Calculated properties

Crystal & Space group & System & Method & Result \\
\hline
MgAgCuSiSe$_2$Te$_2$ & C2, #5 & - & HSE06 & atomic volume 26.5 Å^3/atom \\
LiH$_3$O$_2$ & C2/m, #12 & +1.5% equibiaxial strain in (001), other strain components zero & rev-vdW-DF2 & strain energy per atom 0.433 meV per atom; half-trace of the in-plane stress tensor (compression negative) 1.371 GPa \\